According to r2SCAN meta-GGA, BaBr2Cl2Pb (#7) has a formation energy from the elements of -2.0 eV per atom.